With r²SCAN, we obtain for TaCo6Si6 (10-11) (space group P6/mmm) (3.6 Å thick film) a D(E) averaged from about 0.2 eV below to about 0.2 eV above EF of 1.003 states/eV per atom.
Calculations on MgHf4Zn (space group P4/mmm) with GGA-PBEsol yield a D(E) averaged from about 0.2 eV below to about 0.2 eV above EF of 0.744 states/eV per atom, an arithmetic mean of the Voigt and Reuss shear moduli of 47.36 GPa, an aggregate Young's modulus Y (VRH) of 120.4 GPa, a stiffness matrix element C11 of 173.7 GPa, a stiffness matrix element C12 of 28.72 GPa and a stiffness matrix element C13 of 75.72 GPa.
Calculations on a (100) thin film of MgRh2Zn2 (~14 Å thick, indexed on the ordered crystal's axes, outermost Zn replaced by Cd) with HSE yield a D(E) averaged from about 0.2 eV below to about 0.2 eV above EF of 0.283 states/eV per atom.
With vdW-DF, we obtain for the (110) surface of Sc2PtSn (space group P4/mmm) (9.3 Å film) a D(E) averaged from about 0.2 eV below to about 0.2 eV above EF of 0.469 states/eV per atom.